HSE run on Ge, V_{Ge}-F_{i} associate, defect charge -1, spin quantum number S = 1, quasi-Cs symmetry, lattice fixed at experiment (remark: the ground state is unsure; probably depends on the cell's size) finished: N↑ − N↓ summed over all F atoms = 0.06 electrons, N↑ − N↓ summed over all Ge atoms = 1.95 electrons
PBEsol on HSE06 geometries run on ordered Hf0.5Zr0.5O2 in Pc, F_{O}-Ti_{Hf} associate, ferroelectric orthorhombic phase with alternating (001) planes of Hf and Zr, q = 0, S = 1/2, at the O site neighboring 2 Hf and 1 Zr at 2.11 Å on average, near-C1 symmetry finished: N↑ − N↓ summed over all F atoms = 0.02 electrons, N↑ − N↓ summed over all Hf atoms = 0.01 electrons, N↑ − N↓ summed over all O atoms = 0.09 electrons, N↑ − N↓ summed over all Ti atoms = 0.83 electrons, N↑ − N↓ summed over all Zr atoms = 0.05 electrons
PBEsol on HSE06 geometries run on bixbyite In2O3 in Ia-3, Hf on In's site next to interstitial F, charge +1, spin 1/2, on the In site with 6 O at a mean 2.19 Å, about C1 symmetry (remark: a lower, rearranged state exists) finished: N↑ − N↓ summed over all F atoms = 0.09 electrons, N↑ − N↓ summed over all Hf atoms = -0.01 electrons, N↑ − N↓ summed over all In atoms = -0.01 electrons, N↑ − N↓ summed over all O atoms = 0.93 electrons